[transition-state theory on RPBE//r2SCAN+rVV10] AlN(0001)-2×2, N adatom structure, H-covered, reaction CH3(g) + H* → CH4(g) (abstraction by a radical) at a surface N adatom, 1.00 nm² cell (remark: r2SCAN+rVV10 missed its lab check on barriers; a higher saddle may lie on the way; the barrier may be largely the molecule's release from another site): log10 r (r in s⁻¹ per free site), from the gas phase at 1 Torr and 1100 °C = 2.2, log10 r (r in s⁻¹ per free site), from the gas phase at 1 Torr and 1350 °C = 2.6, log10 r (r in s⁻¹ per free site), from the gas phase at 1 Torr and 1600 °C = 2.9
[transition-state theory on HSE06-D3(BJ)//r2SCAN+rVV10] fluorinated β-phase Ga2O3(010) with 11.6 F per square nanometre, ligand transfer F* + SiF3Cl → Cl* + SiF4, which hands Cl to a top Ga atom (originally bonded to 3 F and 2 O), 1.37 nm² cell (remark: r2SCAN+rVV10 missed its lab check on barriers; the barrier may be largely the molecule's release from another site; the surface is metastable, as it has a lower form): log10 r (r in s⁻¹ per free site) from the gas phase at 1 Torr, 150 °C = 2.6, log10 r (r in s⁻¹ per free site) from the gas phase at 1 Torr, 250 °C = 2.1, log10 r (r in s⁻¹ per free site) from the gas phase at 1 Torr, 350 °C = 1.8, log10 of the surface reaction rate constant in s⁻¹ at 150 °C, from the adsorbed state = 7.0, log10 of the surface reaction rate constant in s⁻¹ at 250 °C, from the adsorbed state = 8.1, log10 of the surface reaction rate constant in s⁻¹ at 350 °C, from the adsorbed state = 8.8
[transition-state theory on r2SCAN+rVV10] α-cristobalite SiO2(101) with 4.9 single silanols per nm², reaction O-Ni(iPr-amd)* + N2H4 → O-Ni(NHNH2)* + HiPr-amd (co-reactant's ligand exchange; following O-H* + Ni(iPr-amd)2 → O-Ni(iPr-amd)* + HiPr-amd; the grafted Ni is bonded to one O and one OH of the surface; iPr-amd = N,N'-diisopropylacetamidinato), 1.63 nm² cell (remark: this method missed its lab check on barriers; a higher saddle may lie on the way; a spin crossing wasn't calculated; the products lie above the transition state; the reference surface isn't in its lowest form; the reference surface relaxed to a lower form; the surface rearranged as it relaxed): log10 r (r in s⁻¹ per free site), from the gas phase at 1 Torr and 300 °C = 4.7, log10 r (r in s⁻¹ per free site), from the gas phase at 1 Torr and 400 °C = 4.2, log10 of the surface reaction rate constant in s⁻¹, starting from the adsorbed state, at 100 °C = 1.8, log10 of the surface reaction rate constant in s⁻¹, starting from the adsorbed state, at 200 °C = 4.2, log10 of the surface reaction rate constant in s⁻¹, starting from the adsorbed state, at 300 °C = 5.7, log10 of the surface reaction rate constant in s⁻¹, starting from the adsorbed state, at 400 °C = 6.8
[transition-state theory on rev-vdW-DF2//r2SCAN+rVV10] β-Si3N4(0001) with 6.0 NH2 and 6.0 NH per nm², reaction N-Ti(NMe2)3* + N2H4 → N-Ti(NMe2)2(NHNH2)* + HNMe2 (co-reactant's ligand exchange; following N-H* + Ti(NMe2)4 → N-Ti(NMe2)3* + HNMe2; the grafted Ti is bonded to one NH of the surface), 1.50 nm² cell (remark: r2SCAN+rVV10 missed its lab check on barriers): log10 of the barrier-crossing rate in s⁻¹ per vacant site from the gas phase at 100 °C and 1 Torr = -1.6, log10 of the barrier-crossing rate in s⁻¹ per vacant site from the gas phase at 200 °C and 1 Torr = -0.9, log10 of the barrier-crossing rate in s⁻¹ per vacant site from the gas phase at 300 °C and 1 Torr = -0.4, log10 of the barrier-crossing rate in s⁻¹ per vacant site from the gas phase at 400 °C and 1 Torr = 0.0, base-10 logarithm of the forward reaction rate constant (s⁻¹) from the adsorbed complex at 100 °C = 2.5, base-10 logarithm of the forward reaction rate constant (s⁻¹) from the adsorbed complex at 200 °C = 4.8
[transition-state theory on rev-vdW-DF2//r2SCAN+rVV10] otherwise H-covered 3C-SiC(001)-2×1, reaction C2H2(g) → C2H2* (addition to dangling bonds; one C atom bonds to the bare site) at a bare Si atom, a neighbouring Si bears H, 1.52 nm² cell (remark: r2SCAN+rVV10 missed its lab check on barriers): log10 r (r in s⁻¹ per free site), from the gas phase at 1 Torr and 1100 °C = 4.1, log10 r (r in s⁻¹ per free site), from the gas phase at 1 Torr and 1350 °C = 4.1, log10 r (r in s⁻¹ per free site), from the gas phase at 1 Torr and 1600 °C = 4.2
[transition-state theory on rev-vdW-DF2//r2SCAN+rVV10] hydroxylated rutile SnO2(110) with 4.7 on-top OH and 4.7 bridging OH per square nanometre, reaction OH* + HCOOH → O2CH* + H2O (surface group's replacement), 1.29 nm² cell (remark: not checked against measurements; sensitive to the slab's thickness): log10 r (r in s⁻¹ per free site), from the gas phase at 1 Torr and 100 °C = -4.5, log10 r (r in s⁻¹ per free site), from the gas phase at 1 Torr and 200 °C = -3.5, log10 r (r in s⁻¹ per free site), from the gas phase at 1 Torr and 300 °C = -2.8, log10 r (r in s⁻¹ per free site), from the gas phase at 1 Torr and 400 °C = -2.3, log10 of the surface reaction rate constant in s⁻¹, starting from the adsorbed state, at 100 °C = -1.1, log10 of the surface reaction rate constant in s⁻¹, starting from the adsorbed state, at 200 °C = 1.7
[transition-state theory on HSE06-D3(BJ)//r2SCAN+rVV10] uncovered Ge(100)-p(2×2) with buckled surface dimers, reaction H2 → H* + H* (dissociative adsorption), 1.28 nm² cell (remark: r2SCAN+rVV10 missed its lab check on barriers): log10 r (r in s⁻¹ per free site), from the gas phase at 1 Torr and 100 °C = -4.7, log10 r (r in s⁻¹ per free site), from the gas phase at 1 Torr and 200 °C = -3.0, log10 r (r in s⁻¹ per free site), from the gas phase at 1 Torr and 300 °C = -1.8, log10 r (r in s⁻¹ per free site), from the gas phase at 1 Torr and 400 °C = -1.1
[transition-state theory on RPBE//r2SCAN+rVV10] hydroxylated monoclinic HfO2(-111) surface with terminal and bridging OH densities of 2.3 and 2.3 nm⁻², respectively, reaction O-Si(OEt)3* + H2O → O-Si(OH)(OEt)2* + EtOH (co-reactant's ligand exchange; following O-H* + Si(OEt)4 → O-Si(OEt)3* + EtOH; the grafted Si is bonded to two O of the surface), 1.31 nm² cell (remark: r2SCAN+rVV10 missed its lab check on barriers; a higher saddle may lie on the way; the barrier may be largely the molecule's release from another site): log10 r (r in s⁻¹ per free site), from the gas phase at 1 Torr and 300 °C = -6.0, log10 r (r in s⁻¹ per free site), from the gas phase at 1 Torr and 400 °C = -4.9, log10 of the surface reaction rate constant in s⁻¹, starting from the adsorbed state, at 100 °C = -6.3, log10 of the surface reaction rate constant in s⁻¹, starting from the adsorbed state, at 200 °C = -2.2, log10 of the surface reaction rate constant in s⁻¹, starting from the adsorbed state, at 300 °C = 0.4, log10 of the surface reaction rate constant in s⁻¹, starting from the adsorbed state, at 400 °C = 2.3